DFT results

According to r2SCAN+rVV10, a surface N atom (bonded to H and Si, and to Sb of the adsorbate; accepting an H bond from N, donating an H bond to N; level with the adsorbate-free surface's top heavy atom) beside the adsorbed product of the step N-H* + SbCl3 → N-SbCl2* + HCl on β-Si3N4(0001) with 6.0 NH2 and 6.0 NH per nm² (coverage 0.67 per nm²) (remark: the product may have lower forms) has a N–H bond length of 1.02 Å, a N–Si bond length of 1.73 Å, a nitrogen–antimony bond distance to the adsorbate of 1.97 Å, a r(H···A) as hydrogen-bond acceptor from N–H of 2.39 Å and a donated H-bond length (H···N) of 2.09 Å. According to r2SCAN+rVV10, an N atom (bonded to H and 2 C, and to Ti of the surface) of intact adsorbed HNEtMe on TiN(100) (clean surface) (coverage = 0.86/nm2) has a N–H bond length of 1.02 Å, a smallest bonded N–C distance of 1.47 Å, a largest bonded N–C distance of 1.48 Å, a d(N–Ti_surf) of 2.36 Å and a vertical distance above the highest heavy atom of the adsorbate-free surface of 2.3 Å.